When Cd2HgS2Te(100) surface (space group I-4m2, #119) (film thickness 10.8 Å) is calculated with HSE, the surface energy is 0.24 J/m2.
When the (100) surface of Ti2CuH2 (space group I4/mmm) (9.3 Å film) is calculated with OFR2 (remark: doubtful: it includes the strain energy of another functional's geometry), the surface energy is 1.94 J/m2.